Simulation summary

crystal; space group; functional; result
Mn4Sb3Te; P-6m2; r2SCAN; sizes of spin moments (with spin-orbit coupling, Sb) 0.14 μB
NpAg₂Tl₂S₄; C2/m, monoclinic; r2SCAN; site moments (Np) 2.99 μB
Ni₂BaF₈; C2, monoclinic; r²SCAN+U shifted to the HSE06 gap; "refractive index at 589 nm (nearly perpendicular to the ab plane) 1.71; refractive index at 589 nm (along b) 1.80; refractive index at 589 nm (at 9° from a) 1.84"
PtTi₂ScN; I4/mcm, tetragonal; r2SCAN; bulk modulus 189 GPa